Computed values

With DFT (r2SCAN), we obtain for SnAgSbSe₃ (Pmn2₁) a density ρ of 5.37 g/cc, an energy relative to competing phases of 22 meV per atom and an energy of cohesion of 3.00 eV/atom.
Calculations on AgRbTe (I4₁md) with r2SCAN+rVV10 yield a density ρ of 5.39 g/cc, an energy relative to competing phases of 34 meV per atom and an energy of cohesion of 2.88 eV/atom.
Calculations on Sr₂(C₂HO₄)₂(C₂O₄)·2H₂O (P2₁/c) with hybrid DFT (HSE06) yield a calculated band gap Eg of 4.62 eV.
With hybrid DFT (HSE06), we obtain for CoBaNaH₆ (P6₃mc) a calculated lowest direct bandgap of 4.43 eV.
With DFT (r2SCAN), we obtain for Sr₂Ba (P3̄m1) a volume of 59.7 Å3/atom.
Calculations on CoFeRbH₆ (P3m1) (spin-unpolarized) with DFT (r2SCAN) yield a formation enthalpy of 0.09 eV/atom.
Calculations on CuScSiH (P6̄m2) with DFT (PBEsol) yield a ρel-ph (T = 300 K, lowest-resistivity direction) of 11.57 μΩ-cm, a maximum-to-minimum directional resistivity ratio of 1.88, a Ziman resistivity ρe-ph at T = 77 K of 2.04 μΩ-cm, a phonon-limited (1/ρ)(dρ/dT) at T = 300 K of 0.42 % per K, an electron momentum relaxation time at 300 K (Drude model) of 9.8 fs and a plasma frequency (PBEsol) of 5.45 eV.
Calculations on HgNa₂O₂ (I4/mmm) with hybrid DFT (HSE06) yield a calculated lowest direct bandgap of 3.15 eV, a density ρ of 5.92 g/cc and an energy relative to competing phases of -134 meV per atom.
Calculations on TlInPb2 (R-3m) with isotropic Eliashberg theory in PBEsol yield an isotropic Migdal–Eliashberg critical temperature of 3.3 K.
Calculations on Ir₅Lu₆Li₂₅ (Pmm2) with DFT (r2SCAN) yield a formation enthalpy of -0.27 eV/atom.
Calculations on Bi4Te5S (P-6m2) with HSE06 with spin-orbit coupling yield a HSE06 spin splitting at the conduction band minimum of 14 meV, a HSE06 band gap including spin-orbit coupling of 0.42 eV, a VBM spin splitting (HSE06) of 22 meV, a HSE06 Rashba coefficient αR at the CBM of 0.00 eV Å, a HSE06 lowest direct band gap minus fundamental band gap, both including spin–orbit coupling of 0.01 eV and a HSE06 VBM valley splitting of 0.000 meV.
Calculations on SnCd₂K₂Sb (P4mm) with DFT (r2SCAN) yield an electrical resistivity of a square nanowire 8 nm wide at 300 K (r2SCAN) of 27.6 μΩ-cm.
With self-consistent phonons (a learned potential corrected by r2SCAN, on DFT's structure as the potential relaxed it when warm), we obtain for Sr₄N₂HBr (R3̄m) a SCPH volume V at T = 300 K with an interatomic potential corrected to the r2SCAN level of 22.56 Å3/atom and a σ^A (300 K, SCPH, r²SCAN-corrected ML potential) of 0.26.
With vdW-DF-cx, we obtain for β-ZrNCl a formation enthalpy of -2.02 eV/atom.
With DFT (r2SCAN), we obtain for AuNbZr₂ (P4₂/mmc) a formation enthalpy of -0.29 eV/atom.
Calculations on AlB2-type TiB2 (P6/mmm) with DFT (PBEsol) yield a ρel-ph (T = 300 K, lowest-resistivity direction) of 5.92 μΩ-cm, a maximum-to-minimum directional resistivity ratio of 1.26, a Ziman resistivity ρe-ph at T = 77 K of 0.18 μΩ-cm, a phonon-limited (1/ρ)(dρ/dT) at T = 300 K of 0.56 % per K, an electron momentum relaxation time at 300 K (Drude model) of 58.3 fs and a plasma frequency (PBEsol) of 3.63 eV.
With r2SCAN, of the electrons alone, at long wavelengths, we obtain for BaI₂O₆ (R3) a real part of the refractive index of 1.819 and a linear birefringence of 0.161.
Calculations on BiAu (P6₃/mmc) with isotropic Eliashberg theory in PBEsol yield an isotropic Migdal–Eliashberg critical temperature of 1.2 K.
With DFT (PBEsol), we obtain for Ni₃P (Pnma) a current spin polarization (I_maj − I_min)/(I_maj + I_min) of 0.0 %.
Calculations on Hf₂N₂Se (Immm) with r2SCAN+rVV10 yield a lowest optical phonon frequency of 52 cm⁻¹, a frequency of the highest optical mode at the Γ point (LO–TO splitting included) of 724 cm⁻¹ and a total width Δω of the hyperbolic spectral ranges of 347 cm⁻¹.
With r2SCAN, for the best-conducting or the mean polarisation, we obtain for Y₂SbO₂ (I4/mmm) an energy of the first plasmon for the polarisation of highest conductivity or averaged over polarisations of 2.30 eV.
Calculations on chalcopyrite CuBSe₂ with r2SCAN+rVV10 yield a volume of 16.7 Å3/atom.
Calculations on As₅Te₇I (Cm) with r2SCAN+D4 yield a magnetic moment per atom of 0.00 μ_B/atom.
Calculations on RbAl3Te5 (Cm) with DFT (r2SCAN) yield a volume of 35.6 Å3/atom.